DFT results

Calculations on the magnesium zinc selenide MgZnSe$_2$ (No. 160) (+3% uniaxial strain along [0001], other dimensions held) with PET-OMAD-S+D3(BJ) (machine-learned potential) yield an E(ε) − E(0) of 6.338 meV/atom and an applied uniaxial stress (σ > 0 for tension) of 2.855 GPa.
With GFN1-xTB (tight binding), we obtain for In6P5As (C222) (+3% biaxial strain in the (001) plane) an E(ε) − E(0) of 10.33 meV/atom and an average in-plane stress (tensile positive) of 2.054 GPa.
Calculations on the tungsten sulfide WS$_2$ (No. 194) (-1% biaxial strain in the (0001) plane) with vdW-DF-cx yield an E(ε) − E(0) of 3.405 meV/atom and an average in-plane stress (tensile positive) of -3.181 GPa.
Calculations on cotunnite-type CaH$_2$ (No. 62) (-0.8% biaxial strain in the (010) plane) with PBE+D3(BJ) yield an E(ε) − E(0) of 0.482 meV/atom and an average in-plane stress (tensile positive) of -0.857 GPa.
With PET-OMat-S (machine-learned potential), we obtain for TaWSi$_2$C$_4$ (No. 156) (-2.4% biaxial strain in the (0001) plane, other dimensions held) an E(ε) − E(0) of 20.44 meV/atom and an average in-plane stress (tensile positive) of -11.67 GPa.
Calculations on the Fe-Co-Pd-Ni compound Fe$_2$Co$_2$PdNi$_3$ (No. 25) (+1.5% shear strain between [100] and [010]) with PET-OMat-S (machine-learned potential) yield an E(ε) − E(0) of 1.005 meV/atom and a stress in shear of 1.860 GPa.
Calculations on Pb7GeO8 (Cm) (-1% biaxial strain in the (001) plane) with rev-vdW-DF2 yield an E(ε) − E(0) of 1.308 meV/atom and an average in-plane stress (tensile positive) of -0.975 GPa.
Calculations on Pb4S2SeTe (Cmmm) (-2% uniaxial strain along [010]) with DFT-PBEsol yield an E(ε) − E(0) of 5.291 meV/atom and an applied uniaxial stress (σ > 0 for tension) of -3.062 GPa.
With CHGNet 0.3.0+D3(BJ) (machine-learned potential), we obtain for marcasite-type OsP$_2$ (-0.8% uniaxial strain along [010]) an E(ε) − E(0) of 0.314 meV/atom and an applied uniaxial stress (σ > 0 for tension) of -0.928 GPa.
Calculations on the hafnium tungsten oxide HfWO$_5$ (No. 31) (+1% biaxial strain in the (010) plane, other dimensions held) with PET-OMat-S (machine-learned potential) yield an E(ε) − E(0) of 3.709 meV/atom and an average in-plane stress (tensile positive) of 3.931 GPa.
Calculations on Pt2S2SeTe (Cm) (-3% uniaxial strain along [100]) with PET-OMat-S (machine-learned potential) (remark: doubtful: it relaxed to a cell whose proportions differ from the given one's by over 8%) yield an E(ε) − E(0) of 1.308 meV/atom and an applied uniaxial stress (σ > 0 for tension) of -0.660 GPa.
With PET-OMat-S (machine-learned potential), we obtain for the Cu-Zn compound Cu$_6$Zn (No. 166) (-1.5% biaxial strain in the (0001) plane) an E(ε) − E(0) of 4.252 meV/atom and an average in-plane stress (tensile positive) of -3.905 GPa.
Calculations on the scandium indium oxide ScInO$_3$ (No. 155) (+0.8% uniaxial strain along [11-20]) with DFT-PBEsol yield an E(ε) − E(0) of 0.437 meV/atom and an applied uniaxial stress (σ > 0 for tension) of 1.563 GPa.
Calculations on Pd$_6$GeSi$_2$ (No. 189) (+1.5% uniaxial strain along [11-20], other dimensions held) with SevenNet-0 (machine-learned potential) yield an E(ε) − E(0) of 1.909 meV/atom and an applied uniaxial stress (σ > 0 for tension) of 2.659 GPa.
With DFT-PBE, we obtain for BaSr$_2$Ti$_2$SnO$_9$ (No. 156) (+3% biaxial strain in the (11-20) plane, other dimensions held) an E(ε) − E(0) of 18.63 meV/atom and an average in-plane stress (tensile positive) of 6.938 GPa.
Calculations on the titanium vanadium oxide TiVO$_4$ (No. 11) (-4.5% biaxial strain in the (100) plane, other dimensions held) with MACE-MPA-0 (machine-learned potential) yield an E(ε) − E(0) of 33.35 meV/atom and an average in-plane stress (tensile positive) of -6.463 GPa.